Computed values

PET-MAD-S 1.6 (machine-learned potential) run on rock-salt HfN, under uniaxial strain of +1.2% in the [111] direction finished: energy relative to the unstrained cell = 1.051 meV/atom, uniaxial stress, positive in tension = 2.613 GPa
HSE06 hybrid DFT run on AlBAs2 (space group R3m), at 15 GPa finished: computed smallest direct gap = 1.665 eV
r2SCAN meta-GGA run on ZrTiRuN3 (space group P312) finished: density of states within about 0.4 eV of the Fermi level = 0.485 states/eV per atom
HISS run on FeCo5 (space group P-62m) (remark: doubtful: the cell isn't fully relaxed) finished: density of states within about 0.4 eV of the Fermi level = 0.198 states/eV per atom, spin polarisation near the Fermi level = 11.07 %, largest spin moment on one atom = 3.340 μB, energy of mixing from Co and Fe in the P63/mmc structure = -556.7 meV/atom
r2SCAN meta-GGA run on MgLaCu2 (space group Fm-3m), biaxially strained by +3.6% in the (111) plane finished: volume = 21.1 Å³/atom
DFT (PBEsol) run on B19 TiNi (space group Pmma) finished: lowest optical phonon at the zone centre (negative if imaginary) = 116.2 cm⁻¹
r2SCAN meta-GGA run on Cu2AgVTe4 (space group P-42m) finished: bulk modulus = 28 GPa
DFT (PBEsol) run on Ba2SrBr6 (space group P-62m) finished: formation energy = -2.37 eV/atom